Simulation summary

Task: estimate the r²SCAN+U result for SrNiP2O7 (P21/c).
Answer: average partial charge on strontium by Bader partitioning 1.71 e, average partial charge on nickel by Bader partitioning 1.41 e, average partial charge on phosphorus by Bader partitioning 3.88 e and average partial charge on oxygen by Bader partitioning -1.55 e

Task: estimate the DFT (r2SCAN) result for Ti2Ni9Sn (P4/mmm).
Answer: reflectance at a wavelength of 450 nm 63 %, reflectance at a wavelength of 550 nm 64 %, reflectance at a wavelength of 633 nm 67 % and reflectance at a wavelength of 650 nm 68 %

Task: estimate the DFT (r2SCAN) result for FeRh7 (Fm-3m).
Answer: ωp 6.25 eV, rms electron group velocity at EF 4.50 ×10⁵ m/s and resistivity–mean free path product (ρλ) 6.19 ×10⁻¹⁶ Ω m²

Task: estimate the r²SCAN+U result for La4MgMo2O12 (P-1).
Answer: electron occupation of the 5d subshell per lanthanum atom 1.1, centre of gravity of the occupied La 5d states with respect to the top of the valence band -3.90 eV, electron occupation of the 4f subshell per lanthanum atom 0.2, centre of gravity of the occupied La 4f states with respect to the top of the valence band -2.90 eV, electron occupation of the 4d subshell per molybdenum atom 3.5 and centre of gravity of the occupied Mo 4d states with respect to the top of the valence band -4.74 eV